Computed values

WSi₂ (tungsten disilicide) [I4/mmm], interstitial aluminum (Alᵢ) diffusion by optB86b-vdW on r²SCAN geometries (remark: not checked against measurements; may not be converged with the cell's size) -> solution energy at the highest saddle (against bulk Al) 6.51 eV